Compound; Case; Theory; Remark; Result
F-decorated O vacancy near the interface of amorphous HfO2 on amorphous InGaZnO4; in the amorphous InGaZnO4, 1.0 Å away from interface 1; r²SCAN; "one site in one model; includes a wider rearrangement of the stack; a lower structure may be missing; not checked against measurements"; "F binding energy with E_F at the valence band edge of a-InGaZnO4 (free-atom reference, positive = bound) 3.04 eV; E_bind of F (isolated-atom reference, positive = stable against loss of the atom), E_F at mid-gap of amorphous InGaZnO4 3.80 eV; energy gain on capture of a free F atom (positive if bound), Fermi level at the a-InGaZnO4 conduction band minimum 4.55 eV"
amorphous SiO2 with 4.1 OH per nm²; Mo atom (bonded to O and 4 Cl, and to O of the surface) of intact adsorbed MoOCl4, coverage 0.69 per nm²; r2SCAN+rVV10; "one small patch, and a learned potential made the glass; the surface is metastable, as it has a lower form"; "bond length d(Mo-O) 1.65 Å; distance from Mo to its nearest bonded Cl neighbour 2.27 Å; largest bonded Mo–Cl distance 2.39 Å; adsorbate–substrate bond distance d(Mo–O) 2.42 Å; height above the topmost non-hydrogen atom of the adsorbate-free surface 2.3 Å"
Sr + Pd system (two neutral atoms in free space); state: lowest found, energy reference: free atoms; scalar-relativistic CCSD(T); not checked against measurements; "E_int at R = 1.1 Å 118.7 eV; E_int at R = 1.2 Å 74.16 eV; E_int at R = 1.3 Å 46.42 eV; E_int at R = 1.4 Å 28.76 eV; E_int at R = 1.5 Å 17.40 eV; E_int at R = 1.6 Å 10.10 eV"
3C-silicon carbide; interstitial Li atom (Li_i), defects of charge +1, ignoring scattering from mobile carriers; HSE06 (partly with r2SCAN force constants) + T-matrix and Boltzmann transport; "the same calculation in r2SCAN missed its lab check on dopants that give free carriers; the defect's scattering is probably a little low; may not be converged in the phonon mesh"; "lattice thermal conductivity (LTC) with 1 × 10^17 defects/cm^3 at T = 300 K 541 W/(m K); lattice thermal conductivity at 300 K for a defect concentration of 1 × 10¹⁸ cm⁻³ 539 W/(m K); 300 K lattice thermal conductivity at a defect density of 1E19 cm-3 520 W/(m K); lattice thermal conductivity κ_L (300 K, 1e20 defects/cm³) 415 W/(m K); κ_L at 300 K with 1 × 10²¹ defects/cm³ 238 W/(m K)"